{"compound": "monoclinic SnGeBi4Te8", "space_group": "No. 12", "system": "two-dimensional structure, layer count 1", "method": "rev-vdW-DF2", "electron affinity [eV]": 4.5}
{"compound": "SOD-MgO", "system": "(001) face, 3.8-Å-thick slab", "measured": "MgO (Fm-3m): electron affinity 0.85 eV", "method": "r²SCAN", "electron affinity [eV]": 3.9}
{"compound": "rhombohedral Al2CTe", "space_group": "No. 160", "system": "(11-20) face, 11.0-Å-thick slab", "method": "GGA-PBE", "electron affinity [eV]": 4.0}
{"compound": "cubic CsO4Cl", "space_group": "No. 216", "system": "(001) face, 4.0-Å-thick slab", "method": "r²SCAN", "electron affinity [eV]": 0.8}
{"compound": "rhombohedral Cd2AsCl", "space_group": "No. 160", "system": "(11-20) face, 6.6-Å-thick slab", "method": "GGA-PBEsol", "electron affinity [eV]": 4.1}
{"compound": "rhombohedral Bi2Te3", "space_group": "No. 166", "system": "two-dimensional structure, layer count 1", "measured": "Bi2Te3 (R-3m): electron affinity 5.2 eV", "method": "PBE+D3", "electron affinity [eV]": 4.5}
{"compound": "hexagonal GeC", "space_group": "No. 194", "system": "two-dimensional structure, 5 monolayers", "method": "DFT-LDA", "electron affinity [eV]": 4.4}
{"compound": "chalcopyrite AgGaS2", "system": "(110) face, 6.1-Å-thick slab", "method": "GGA-PBEsol", "electron affinity [eV]": 4.2}
{"compound": "corundum-type In2O3", "space_group": "R-3c", "system": "(0001) surface, 7.3 Å film", "measured": "In2O3 (Ia-3): electron affinity 4.5 eV", "method": "HSE06@PBE", "electron affinity [eV]": 4.9}
{"compound": "orthorhombic CsRbSiBrI5", "space_group": "No. 44", "system": "(010) face, 11.9-Å-thick slab", "method": "HSE06@PBE", "electron affinity [eV]": 5.0}
{"compound": "rock-salt PbSe", "space_group": "Fm-3m", "system": "(001) surface, 18.3 Å film", "measured": "PbSe (Fm-3m): electron affinity 4.2 eV", "method": "GGA-PBEsol", "electron affinity [eV]": 3.8}
{"compound": "orthorhombic TiNbO4", "space_group": "No. 30", "system": "(010) face, 9.3-Å-thick slab", "method": "GGA-PBE", "electron affinity [eV]": 4.5}
{"compound": "GaTe", "space_group": "R3m", "system": "sheet, 3 layers", "method": "HSE06@PBE", "remark": "doubtful", "electron affinity [eV]": 3.8}
{"compound": "orthorhombic YSc2InAlN5", "space_group": "No. 44", "system": "(010) face, 9.2-Å-thick slab", "method": "GGA-PBEsol", "electron affinity [eV]": 3.0}
{"compound": "cubic LiAgTe", "space_group": "No. 216", "system": "(110) face, 9.2-Å-thick slab", "method": "GGA-PBEsol", "electron affinity [eV]": 3.2}
{"compound": "rhombohedral Zn2SSe", "space_group": "No. 160", "system": "(11-20) face, 3.9-Å-thick slab", "method": "GGA-PBEsol", "electron affinity [eV]": 3.3}
{"compound": "orthorhombic TiSnS4", "space_group": "No. 74", "system": "(110) face, 10.0-Å-thick slab", "method": "GGA-PBE", "electron affinity [eV]": 5.3}
{"compound": "orthorhombic Mg3Zn2O5", "space_group": "No. 71", "system": "(010) face, 6.4-Å-thick slab", "method": "PBE+D3(BJ)", "electron affinity [eV]": 2.9}
{"compound": "Zr8S12TeSe3", "system": "two-dimensional structure", "method": "HSE", "electron affinity [eV]": 5.0}
{"compound": "Ge2N2O", "space_group": "Cmc21", "system": "(010) surface, 5.8 Å film", "method": "DFT-LDA", "electron affinity [eV]": 5.2}
{"compound": "monoclinic MgCdI4", "space_group": "No. 12", "system": "two-dimensional structure, 4 monolayers", "method": "PBE+D3(BJ)", "electron affinity [eV]": 4.0}
{"compound": "GeS2", "system": "two-dimensional structure", "method": "r²SCAN", "electron affinity [eV]": 4.1}
{"compound": "FeO", "space_group": "P42/mmc", "system": "(101) surface, 4.9 Å film", "method": "LDA+U", "remark": "not the ground state; doubtful", "electron affinity [eV]": 5.0}
{"compound": "Sb4SSe5", "system": "neutral sulfur-on-selenium antisite (SSe) (site 1 of 3) in a sheet, 20-atom supercell", "method": "HSE", "electron affinity [eV]": 4.8}